According to PBEsol on rescaled RPBE geometries, vacancy-trapped fluorine in cobalt [P6_3/mmc] (ferromagnetically ordered) (remark: not checked against measurements) has a log10 of the vacancy-to-host-atom ratio at which half of the fluorine is trapped at 100 °C of -42.7, a log10 of the vacancy-to-host-atom ratio at which half of the fluorine is trapped at 400 °C of -24.2 and a log10 of the vacancy-to-host-atom ratio at which half of the fluorine is trapped at 800 °C of -15.6.

According to HSE06 on r2SCAN geometries, an O atom (bonded to 1 In, 1 Ga and 1 Zn; 2.85 Å from the defect) at an O vacancy (charge +2; the missing O was bonded to 2 Ga and 1 Zn; nearest metals Zn at 2.2 Å, In at 2.5 Å, Ga at 2.7 Å, Ga at 3.0 Å and Zn at 3.2 Å) in amorphous In-Ga-Zn oxide (In:Ga:Zn = 2:3:1) (remark: such values missed their lab check; a learned potential made the glass) has a ¹⁷O NMR quadrupolar coupling parameter C_Q of 6.35 MHz.

According to LC-ωPBE-D3(BJ)/SMD//B3LYP-D4, the OH⁻ + N(CH3)4⁺ cleavage of Si(OH)3-H at its Si-H bond in water (with 3 extra water molecules treated explicitly, 1 mol L⁻¹ preassembled etchant, via an associative pathway) (remark: this method missed its lab check) has a Gibbs free energy of the reactant complex relative to the separated reactants at 25 °C of -14.4 kJ mol⁻¹, a free energy of the Si–O bond-forming transition state TS1 relative to the isolated reactants at 25 °C of 35.2 kJ mol⁻¹, a free energy of the adduct intermediate relative to the isolated reactants at 25 °C of 10.5 kJ mol⁻¹, a Gibbs free energy ΔG at 25 °C of the second transition state, in which the Si–H bond breaks and hydrogen is transferred, referenced to infinitely separated reactants of 41.1 kJ mol⁻¹ and a relative free energy of the product complex (PC) at 25 °C, with the sum of the isolated reactants set to zero of -94.0 kJ mol⁻¹.

At the r2SCAN+rVV10 level, the ligand transfer F* + CCl4 → Cl* + CFCl3, which hands Cl to a top Zn atom (originally bonded to 5 F) on ZnF2(110) (1.65 nm² cell) (remark: not checked against measurements) shows an energy of adsorption before the reaction step (negative if bound) of -0.81 eV, a ΔE (separated reactants → separated products) of -0.52 eV, a reaction energy before product desorption, relative to the separated reactants of -1.31 eV and a desorption energy of the volatile product of 0.80 eV.

At the HSE06 on r2SCAN geometries level, an In atom (neighbours O at 2.09, 2.09, 2.10, 2.16 and 2.21 Å; nearest metal Zn at 3.09 Å; 4.26 Å from the defect) at an O vacancy with one H 3.0 Å away (charge 0; as H on metal; the missing O was bonded to 2 In, 1 Ga and 1 Zn; the metals nearest to the vacant site are In at 2.0 Å, In at 2.1 Å, In at 2.5 Å, Zn at 2.6 Å and Ga at 3.2 Å) in a-In–Ga–Zn–O with cation ratio In:Ga:Zn = 3:1:1 (remark: not checked against measurements; a learned potential made the glass; this method's Ga and In couplings were 30 to 70% too small in two measured radicals; the isotropic part lacks core polarization; this form is never the stable one in HSE06) shows an A_iso(¹¹⁵In) of 39.3 MHz, a ¹¹⁵In hyperfine interaction along the principal axis of weakest coupling of 37.6 MHz, a principal hyperfine parameter Aii of ¹¹⁵In (second largest in magnitude) of 37.9 MHz and a ¹¹⁵In A-tensor principal value (largest by absolute value) of 42.4 MHz.

At the HSE06 on r2SCAN geometries level, an O atom (bonded to 2 In and 1 Ga at 1.81 to 2.25 Å) in amorphous oxide of In and Ga in the atomic ratio 2:1 (quenched structure 6, no defects) (remark: such values missed their lab check; a learned potential made the glass) shows a ¹⁷O NMR quadrupolar coupling parameter C_Q of -5.93 MHz.

At the DD-RSH-CAM level, the Se_O defect in trigonal yttrium oxyfluoride (remark: a charge may not be stable; the carriers may be the host's own; the host's gap may be too wide) shows a transition level ε(3-/4-) measured from the VBM of 7.85 eV and a transition level ε(3-/4-) measured down from the CBM of 0.67 eV.

At the ωB97M-V//ωB97X-D3(BJ) level, the gas-phase abstraction Sc(Me-amd)3 + CH3 → Sc(CH3NC(CH2)NCH3)(Me-amd)2 + CH4 (Me-amd: N,N'-dimethylacetamidinate) (remark: this method missed its lab check on activation energies) shows an activation enthalpy at 298 K relative to the separated reactants on the doublet surface of 36.9 kJ mol⁻¹.